First-principles data

α-alumina (R-3c), N at the O position (N_O), charge state -1, free-carrier scattering neglected, defect concentration 1 × 10²⁰ cm⁻³, directionally averaged by HSE06 (partly with r2SCAN force constants) + T-matrix and Boltzmann transport (remark: the same calculation in r2SCAN missed its lab check on dopants that give free carriers; the defect's scattering is probably a little low) => κ_L reduction at room temperature 3.5 %, additional thermal resistivity at room temperature 0.96 m K/kW
diamond (carbon), Mo on a lattice site (Mo_C), q = +1, S = 1/2, n_def = 1 × 10²⁰ cm⁻³, no scattering by free electrons or holes by r2SCAN + T-matrix and Boltzmann transport (remark: this method missed its lab check on dopants that give free carriers; leaves out scattering by the defect's spin or reorientation; rough, as its electronic state depends on the k-points) => κ_L reduction at room temperature 85 %, additional thermal resistivity at room temperature 2.4 m K/kW
zinc blende silicon carbide, Mg at an interstitial site (Mg_i), charge state +2, free-carrier scattering neglected, defect concentration 1 × 10²⁰ cm⁻³ by HSE06 (partly with r2SCAN force constants) + T-matrix and Boltzmann transport (remark: the same calculation in r2SCAN missed its lab check on dopants that give free carriers; the defect's scattering is probably a little low; may not be converged in the phonon mesh) => κ_L reduction at room temperature 46 %, additional thermal resistivity at room temperature 1.6 m K/kW
indium gallium zinc oxide (R3m), Zr at the In position (Zr_In), modeled as ordered, 1 x 10^20 defects per cm^3 of charge +1, ignoring phonon scattering by free carriers, mean over all directions by PBEsol (partly with r2SCAN force constants) + T-matrix and Boltzmann transport (remark: the same calculation in r2SCAN missed its lab check on dopants that give free carriers; the defect's scattering is probably a little low; the change in the bonds probably reaches beyond the atoms calculated; the real, disordered material conducts heat much less well; probably a little high, from the phonon mesh) => κ_L reduction at room temperature 4.7 %, additional thermal resistivity at room temperature 2.1 m K/kW
diamond-cubic germanium (Fd-3m), Si on a lattice site (Si_Ge), neutral defects at 1e20 cm⁻³ by HSE06 (partly with r2SCAN force constants) + T-matrix and Boltzmann transport (remark: the same calculation in r2SCAN missed its lab check) => κ_L reduction at room temperature 12 %, additional thermal resistivity at room temperature 2.0 m K/kW
zinc blende Ge0.5Si0.5, Mg at the Ge position (Mg_Ge), ordered structure, neutral charge state, 2 unpaired electrons, defect concentration 1×10²⁰ cm⁻³ by r2SCAN + T-matrix and Boltzmann transport (remark: this method missed its lab check; leaves out scattering by the defect's spin or reorientation; the change in the bonds probably reaches beyond the atoms calculated; rough, as its electronic state depends on the k-points; the real, disordered material conducts heat much less well; sensitive to a small gap between the defect's levels) => κ_L reduction at room temperature 66 %, additional thermal resistivity at room temperature 15 m K/kW
bixbyite indium oxide (Ia-3), Zn at the In position (Zn_In), In(C2) site, q = -1, without phonon-carrier scattering, n_def = 1e20 cm⁻³ by r2SCAN + T-matrix and Boltzmann transport (remark: this method missed its lab check on dopants that give free carriers; the defect's scattering is probably a little low) => κ_L reduction at room temperature 4.3 %, additional thermal resistivity at room temperature 3.4 m K/kW
wurtzite zinc oxide (P63mc), F at the O position (F_O), charge state +1, free-carrier scattering neglected, defect concentration 1 × 10²⁰ cm⁻³, directionally averaged by r2SCAN + T-matrix and Boltzmann transport (remark: this method missed its lab check on dopants that give free carriers; the defect's scattering is probably a little low) => κ_L reduction at room temperature 17 %, additional thermal resistivity at room temperature 4.1 m K/kW
beta-gallium oxide, Sc at the Ga position (Sc_Ga), neutral defects on octahedrally coordinated Ga sites at 1×10²⁰ cm⁻³, orientation-averaged by PBEsol (partly with r2SCAN force constants) + T-matrix and Boltzmann transport (remark: the same calculation in r2SCAN missed its lab check; probably a little high, from the phonon mesh) => κ_L reduction at room temperature 2.9 %, additional thermal resistivity at room temperature 1.7 m K/kW
wurtzite aluminum nitride (P63mc), Ge at the Al position (Ge_Al), charge state +1, free-carrier scattering neglected, defect concentration 1 × 10²⁰ cm⁻³, directionally averaged by r2SCAN + T-matrix and Boltzmann transport (remark: this method missed its lab check on dopants that give free carriers; the defect's scattering is probably a little low) => κ_L reduction at room temperature 45 %, additional thermal resistivity at room temperature 2.4 m K/kW
zinc blende indium phosphide (F-43m), O at an interstitial site (O_i), neutral defects at 1e20 cm⁻³ by r2SCAN + T-matrix and Boltzmann transport (remark: this method missed its lab check; rough, as an atom is too loosely held to be harmonic) => κ_L reduction at room temperature 61 %, additional thermal resistivity at room temperature 24 m K/kW
rutile tin dioxide, In at the Sn position (In_Sn), charge state -1, free-carrier scattering neglected, defect concentration 1 × 10²⁰ cm⁻³, directionally averaged by PBEsol (partly with r2SCAN force constants) + T-matrix and Boltzmann transport (remark: the same calculation in r2SCAN missed its lab check on dopants that give free carriers; the defect's scattering is probably a little low) => κ_L reduction at room temperature 6.0 %, additional thermal resistivity at room temperature 1.7 m K/kW
β-silicon nitride, Hf at the Si position (Hf_Si), direction-averaged, at a neutral defect density of 1e20 cm^-3 by PBEsol (partly with r2SCAN force constants) + T-matrix and Boltzmann transport (remark: the same calculation in r2SCAN missed its lab check; this method makes the pure crystal's conductivity far too high; a defect's relative effect may be much too large) => κ_L reduction at room temperature 71 %
zinc blende gallium arsenide, Ca at the Ga position (Ca_Ga), charge state -1, free-carrier scattering neglected, defect concentration 1 × 10²⁰ cm⁻³ by r2SCAN + T-matrix and Boltzmann transport (remark: this method missed its lab check on dopants that give free carriers; the defect's scattering is probably a little low) => κ_L reduction at room temperature 52 %, additional thermal resistivity at room temperature 26 m K/kW
cubic BAs (F-43m), P on B's site, neutral, 1e20 defects/cm³ by r2SCAN + T-matrix and Boltzmann transport (remark: this method missed its lab check; rough, as its electronic state depends on the k-points) => κ_L reduction at room temperature 93 %, additional thermal resistivity at room temperature 9.6 m K/kW